Computed values

Formula	System	Theory	Remark	Result
amorphous InGaZnO4 (cooled at 270 K/ps)	O atom (bonded to 1 In, 1 Ga and 1 Zn; 2.86 Å from the defect) at an O vacancy (charge 0; the missing O was bonded to 2 In, 1 Ga and 1 Zn; nearest metals Ga at 1.6 Å, In at 1.9 Å, Zn at 2.0 Å, In at 2.3 Å and In at 3.6 Å)	LAK on r²SCAN geometries	such values missed their lab check; a learned potential made the glass	quadrupole coupling C_Q of ¹⁷O 2.49 MHz
non-crystalline In–Ga–Zn oxide with [In]:[Ga]:[Zn] = 2:1:1	O atom (bonded to 2 In and 1 Ga at 1.86 to 2.14 Å), quenched sample no. 4, free of defects	r²SCAN with semicore states	such values missed their lab check; a learned potential made the glass	quadrupole coupling C_Q of ¹⁷O 5.54 MHz
non-crystalline In–Ga–Zn oxide with [In]:[Ga]:[Zn] = 2:2:1	O atom (bonded to 2 In and 2 Zn at 1.93 to 2.31 Å), quenched sample no. 1, free of defects	DFT (r2SCAN)	such values missed their lab check; a learned potential made the glass	quadrupole coupling C_Q of ¹⁷O 3.02 MHz; field-gradient asymmetry η 0.11
amorphous In-Ga-Zn oxide (In:Ga:Zn = 4:1:1)	O atom (bonded to 4 In; 3.42 Å from the defect) at an O vacancy holding one H (charge -1; as H on metal; the missing O was bonded to 2 In and 1 Ga; nearest metals In at 1.7 Å, In at 1.8 Å, In at 2.1 Å, In at 3.0 Å and In at 3.6 Å)	LAK on r²SCAN geometries	such values missed their lab check; a learned potential made the glass; it may ionize in a larger cell; metals trap two of the electrons, and in HSE06 such forms are almost never as stable as charge +1; the sign means little, as η is near 1	quadrupole coupling C_Q of ¹⁷O 2.77 MHz
glassy Ga2O3	O atom (bonded to 3 Ga; 3.72 Å from the defect) at interstitial H (charge -1; as H on metal; nearest metals Ga at 1.6 Å, Ga at 2.8 Å, Ga at 2.9 Å, Ga at 3.0 Å and Ga at 3.2 Å)	HSE06 on r²SCAN geometries	such values missed their lab check; a learned potential made the glass; usually not the lowest form at this charge	quadrupole coupling C_Q of ¹⁷O 5.82 MHz
amorphous In-Ga oxide (In:Ga = 3:1)	O atom (bonded to 3 In and 1 Ga; 2.60 Å from the defect) at interstitial H (charge +1; as a hydroxyl; nearest metals Ga at 2.4 Å, In at 2.5 Å, Ga at 2.5 Å, In at 2.6 Å and In at 3.3 Å)	DFT (r2SCAN)	such values missed their lab check; a learned potential made the glass	quadrupole coupling C_Q of ¹⁷O 2.23 MHz; field-gradient asymmetry η 0.13
non-crystalline In–Ga–Zn oxide with [In]:[Ga]:[Zn] = 1:3:2	O atom (bonded to 1 In, 2 Ga and 1 Zn at 1.91 to 2.33 Å), quenched sample no. 1, free of defects	r²SCAN with semicore states	such values missed their lab check; a learned potential made the glass; the sign means little, as η is near 1	quadrupole coupling C_Q of ¹⁷O 1.94 MHz
non-crystalline In–Ga–Zn oxide with [In]:[Ga]:[Zn] = 3:1:2	O atom (bonded to 2 In, 1 Ga and 1 Zn at 1.82 to 2.62 Å), quenched sample no. 6, free of defects	DFT (r2SCAN)	such values missed their lab check; a learned potential made the glass	quadrupole coupling C_Q of ¹⁷O 4.31 MHz; field-gradient asymmetry η 0.70
non-crystalline In–Ga–Zn oxide with [In]:[Ga]:[Zn] = 1:2:1	O atom (bonded to 2 In and 1 Ga at 1.80 to 2.26 Å), quenched sample no. 4, free of defects	DFT (r2SCAN)	such values missed their lab check; a learned potential made the glass	quadrupole coupling C_Q of ¹⁷O 4.66 MHz; field-gradient asymmetry η 0.84
non-crystalline In–Ga–Zn oxide with [In]:[Ga]:[Zn] = 5:1:3	O atom (bonded to 3 In and 1 Zn; 3.50 Å from the defect) at an O vacancy holding two H (charge 0; as two H on metals; the missing O was bonded to 2 In and 1 Zn; nearest metals In at 2.1 Å, In at 2.1 Å, Zn at 2.2 Å, In at 3.2 Å and Zn at 3.2 Å)	LAK on r²SCAN geometries	such values missed their lab check; a learned potential made the glass	quadrupole coupling C_Q of ¹⁷O -0.84 MHz
non-crystalline In–Ga–Zn oxide with [In]:[Ga]:[Zn] = 2:1:2	O atom (bonded to 2 In and 1 Ga; 3.33 Å from the defect) at an O vacancy (charge +2; the missing O was bonded to 3 In; nearest metals In at 2.5 Å, In at 2.5 Å, In at 2.5 Å, In at 3.3 Å and Zn at 3.4 Å)	DFT (r2SCAN)	such values missed their lab check; a learned potential made the glass; includes a lasting rearrangement of the glass	quadrupole coupling C_Q of ¹⁷O 2.85 MHz; field-gradient asymmetry η 0.88
non-crystalline In–Ga–Zn oxide with [In]:[Ga]:[Zn] = 1:1:2	O atom (bonded to 3 In and 1 Zn; 3.89 Å from the defect) at interstitial H (charge +1; as a hydroxyl; nearest metals Zn at 2.5 Å, Zn at 2.6 Å, In at 2.7 Å, In at 2.8 Å and Ga at 2.9 Å)	LAK on r²SCAN geometries	such values missed their lab check; a learned potential made the glass; includes a lasting rearrangement of the glass	quadrupole coupling C_Q of ¹⁷O -2.78 MHz